formula & symmetry & method & V/N [A^3/atom] \\
\hline
Pd5P & C2/m, #12 & r²SCAN & 14.9 \\
Zn2LiK3F9 & P-3m1, #164 & r²SCAN & 12.7 \\
UMg2Tl3Se6 & C2/m, #12 & r2SCAN+rVV10 & 26.5 \\
Ti2HfScSb2 & I4mm, #107 & r²SCAN & 20.6 \\
Ga2ZnBa5 & I4/mcm, #140 & r²SCAN & 41.4 \\
ZnTl3Li3Br8 & R-3m, #166 & r2SCAN+rVV10 & 27.8 \\
Ag2Pd3Y & Cmmm, #65 & r²SCAN & 17.3 \\
In3YTe6 & P2_1/m, #11 & r2SCAN+rVV10 & 31.0 \\
Sr3IrAg & C2/m & r²SCAN & 34.8 \\
Ga4PdNi3La2 & P-4m2, #115 & r²SCAN & 17.9 \\
La2TeS2 & Immm, #71 & r2SCAN+rVV10 & 35.7 \\
CoY2P & Amm2, #38 & r²SCAN & 20.6 \\